Computed values

Formula, Symmetry, Theory, Frohlich coupling (hole), Frohlich coupling (electron)
NaErS2, R-3m, r²SCAN, 2.3, 1.9
magnesium iron hexahydride, Fm-3m, r²SCAN, 7.8, 2.4
InSiTe3, P-31m, r²SCAN, 0.58, 0.48
ZrO2, Pca21, r²SCAN, 3.3, 4.0
BaSbF5, Pbcm, r²SCAN, 8.1, 4.2
calcium indium phosphide (CaIn2P2), P6_3/mmc, r²SCAN, 0.40, 0.39
InGaO3, R-3, r²SCAN, 4.0, 0.99
Hf3GeO8, I-42m, r²SCAN, 3.8, 3.1
gallium aluminum nitride (Ga3AlN4), Pm, r²SCAN, 1.4, 0.51
Ba2GeSe4, P2_1/m, r²SCAN, 3.0, 2.4
Ga4Sb3As, I-42m, r²SCAN, 0.069, 0.023
hafnium zirconate, P-1, r²SCAN, 3.6, 2.9
2H-molybdenum(IV) sulfide, -, r²SCAN, 0.0086, 0.0098
CdAg2SiTeS3, Cm, r²SCAN, 1.1, 0.50
In2Si2O7, C2/m, r²SCAN, 6.9, 1.8
stannous oxide, Pmn2_1, r²SCAN, 1.2, 0.72